First-principles data

crystal	system	functional	remark	result
acetylacetone (enol) adsorbed on bare tetragonal SrTiO3(001), SrO-ended	coverage 0.83 per nm², intact	r2SCAN+rVV10	the real surface's reconstruction is left out; at best metastable, as a reacted form is lower in r2SCAN+rVV10; a bond of the surface opens	net Bader charge on the adsorbate -0.38 e; vacuum level shift on adsorption 1.00 eV
Cp adsorbed on Al/Cu-terminated η2-CuAl(001) (axes b < c < a)	-	rev-vdW-DF2	-	net Bader charge on the adsorbate -0.71 e; work function change on adsorption (one adsorbate per 1.23 nm²) -0.19 eV; highest harmonic wavenumber of the adsorbate 3133 cm-1
CH3CH2O on Mo(110) at an initial Cp coverage of 2.3 nm⁻²	1.75 nm² cell	rev-vdW-DF2	-	net Bader charge on the adsorbate -0.65 e; work function change on adsorption -0.09 eV; highest harmonic wavenumber of the adsorbate 3005 cm-1
SiH3SiHSiH3/Si-covered δ-Ni2Si(100) (b < a < c, Ni-terminated, 13.4 Si/nm²)	1.05 nm² cell	rev-vdW-DF2	the surface itself rearranges	net Bader charge on the adsorbate 0.07 e; work function change on adsorption -0.32 eV; highest harmonic wavenumber of the adsorbate 2157 cm-1
Cu(P(CH3)3)(acac) adsorbed on Al-terminated θ-CuAl2(001) precovered with 1.6 acac per nm²	1.83 nm² cell, acac: acetylacetonate	rev-vdW-DF2	the surface itself rearranges; an adsorbed state may be short-lived; it may split as it lands	net Bader charge on the adsorbate -2.99 e; work function change on adsorption -0.37 eV; highest harmonic wavenumber of the adsorbate 3059 cm-1
HCHO/m-ZrO2(-111) (clean surface)	coverage 0.75 per nm², intact	r2SCAN+rVV10	a bond of the surface opens	net Bader charge on the adsorbate -0.10 e; vacuum level shift on adsorption -0.03 eV
InMe3 adsorbed on GaAs(110), with one OH on each top Ga and one H on each top As	coverage 0.74 per nm², intact	r2SCAN+rVV10	the surface is metastable, as it has a lower form; at best metastable, as a reacted form is lower in r2SCAN+rVV10	net Bader charge on the adsorbate -0.05 e; vacuum level shift on adsorption 0.19 eV
Si2Cl6 adsorbed on bare wurtzite ZnO(10-10)	coverage 0.75 per nm², intact	r2SCAN+rVV10	at best metastable, as a reacted form is lower in r2SCAN+rVV10	net Bader charge on the adsorbate 0.19 e; vacuum level shift on adsorption 0.15 eV
Rh(100) with adsorbed CC(O)CHC(O)O	-	rev-vdW-DF2	-	net Bader charge on the adsorbate -1.22 e; work function change on adsorption (one adsorbate per 1.16 nm²) 0.50 eV; highest harmonic wavenumber of the adsorbate 3061 cm-1
MoHCp adsorbed on Si-terminated Mo5Si3(110)	-	rev-vdW-DF2	-	net Bader charge on the adsorbate 0.08 e; work function change on adsorption (one adsorbate per 1.01 nm²) -0.70 eV; highest harmonic wavenumber of the adsorbate 3159 cm-1
RhCl(CO)2 adsorbed on Si-terminated MnP-type RhSi(011) (axes b < a < c) precovered with 3.8 N(CH3)2 per nm²	1.58 nm² cell	rev-vdW-DF2	-	net Bader charge on the adsorbate -1.44 e; work function change on adsorption 0.39 eV; highest harmonic wavenumber of the adsorbate 1786 cm-1
Ni(CH3CH(CH3)NC(CH3)NC(CH3)CH3)(iPr-amd) adsorbed on Al-terminated NiAl(100)	iPr-amd: N,N'-diisopropylacetamidinate	rev-vdW-DF2	-	net Bader charge on the adsorbate -3.43 e; work function change on adsorption (one adsorbate per 1.49 nm²) -1.18 eV; highest harmonic wavenumber of the adsorbate 3075 cm-1